Formula  Space group  Method  Remark  Energy relative to the composition-weighted average of SrPd₂P₄ and SrPd₂As₄ in their I4/mmm forms [meV/atom]
SrPd₂As₃P  Imm2  MACE-MPA-0 (machine-learned potential)  doubtful: the cell and its end members may not have kept one structure  0.569
SrPd₂AsP₃  Imm2  PBEsol  doubtful: the cell and its end members may not have kept one structure  17.51